compound & case & functional & remark & initial-state O 1s core-level shift (CLS) from the mean O binding energy in the defect-free film [eV] & change in the atom's initial-state O 1s binding energy on introducing the defect [eV] \\
\hline
indium gallium oxide (amorphous, 2 In per 1 Ga) & O atom (bonded to 2 In and 1 Ga; 3.50 Å from the defect) at an O vacancy holding two H (charge 0; as two H on metals; the missing O was bonded to 4 In; nearest metals In at 2.2 Å, In at 2.2 Å, In at 2.3 Å, In at 2.4 Å and Ga at 3.7 Å) & r²SCAN & not checked against measurements; a learned potential made the glass; with the core hole its sign may differ & -0.53 & 0.01 \\